formula, symmetry, system, functional, result
NaSnN, P63mc, -, r²SCANh, heat of formation -0.16 eV per atom
TaON, P21/m, compare: structure, PBEsol against the same structure, PBEsol energy above the lower-energy polymorph reported for this attempt 72 meV/atom
Na4Cu3Cr6Se12, P2/m, -, r²SCAN+rVV10, heat of formation -0.80 eV per atom
CaLaNi10, Immm, -, r2SCAN, average volume per atom 13.7 Å3/atom